- F-decorated O vacancy near the interface of amorphous SiO2 on amorphous InGaZnO4 (interface model 2), 1.8 Å from interface 2 on the amorphous SiO2 side: r2SCAN (remark: one site in one model; shallow levels aren't counted) charge state stable throughout the band gap of amorphous InGaZnO4 1 e